Computed values

Compound & System & Theory & Remark & Result \\
\hline
polar orthorhombic (space group No. 29) ZrO2 co-substituted with Y (6.25% of cation sites) and Ce (3.12% of cation sites) plus compensating O-site vacancies (1.56% of O sites) & zero external stress, random alloy modelled by one Zr29Y2CeO63 SQS & PBEsol & - & a-axis length 5.269 Å; b 5.079 Å; unit-cell dimension along the c axis 5.110 Å \\
gas-phase reaction Pt(tfac)2 → Pt(tfac) + tfac & tfac: trifluoroacetylacetonato & r2SCAN-D4//PBE0-D3(BJ) & not checked against measurements & bond dissociation enthalpy at 298 K 483.9 kJ/mol \\
WHO2Cl(ads) on W(110) & - & r2SCAN+rVV10//rev-vdW-DF2 & the same calculation in rev-vdW-DF2 missed its lab check; some starts fell apart, so it may be short-lived & E_f (vs. W(s), HCl(g), H2O(g), H2(g)) -4.05 eV \\
NHN(ads) on Ru(10-11) & - & rev-vdW-DF2 & - & d_min(N–Ru), adsorbate N to surface Ru 1.97 Å; nitrogen–nitrogen bond length in the adsorbate 1.39 Å; N–H bond length in the adsorbate 1.03 Å \\